Task: estimate the rev-vdW-DF2 result for CH3O adsorbed on the (111) face of rhodium with an existing adlayer of 1.9 acac/nm² (1.57 nm² cell, acac: acetylacetonate).
Answer: nearest surface Rh distance from adsorbate O 2.15 Å, d_C–H of the adsorbed species 1.10 Å and d_C–O of the adsorbed species 1.43 Å